Simulation summary

crystal; theory; interatomic distance R(Ga-Si) of the newly created bond in the first product [Å]; Mayer bond order of the first product's new gallium–silicon bond; first product's Hirshfeld charge on gallium [e]; length of the newly formed H–C bond in the second product [Å]; Mayer bond order (MBO) of the newly formed H–C bond in the second product
Ga(CH3)3 + SiH4 → Ga(SiH3)(CH3)2 + CH4 (silylation, gas phase); ωB97X-D3(BJ); 2.40; 0.92; 0.43; 1.10; 1.00